compound & space group & system & method & result \\
\hline
Zr3O & R-3c & O migration by the vacancy mechanism, path: the easiest & r²SCAN on a learned potential's paths & diffusion energy barrier 2.08 eV \\
Li6O(PO4)Br & F-43m & (211) surface, terminated by Br (out of O2PBr) over Li, O and 2 Li, from the bulk band edges & hybrid DFT (HSE06) & E_vac − E_CBM 0.81 eV \\
TbGa & Cmcm & (010) surface, ending in Tb over Ga & DFT (r2SCAN) & surface energy 0.83 J/m2 \\
Na2LiGaAs2 & Cmce & (110) surface, terminated by Na over As and Li & DFT (r2SCAN) & out-of-plane displacement of outer sodium atoms (positive away from the slab centre) -0.12 Å \\